Within HSE, gallium-site antimony (Sb_Ga) in beta-gallium(III) oxide (C2/m) (charge +1, spin 1/2, on the Ga site with 6 O at a mean 2.00 Å, about Cs symmetry, nucleus: Sb with 6 O at 2.05 to 2.17 Å, part of the defect and with the most spin) (remark: this charge is never the stable one; the isotropic part lacks core polarization) is found to have an isotropic ¹²¹Sb hyperfine coupling a of 16963 MHz and an axial ¹²¹Sb hyperfine coupling b (A∥ = a + 2b) of 8.37 MHz.